Cu2NaScSe6SrZr (P2_1)
functional: r²SCAN
formation energy per atom: -1.47 eV atom⁻¹